{"formula": "Zr2HfN3", "sg": "P-3m1", "xc": "PBEsol", "bulk modulus B0 [GPa]": 273}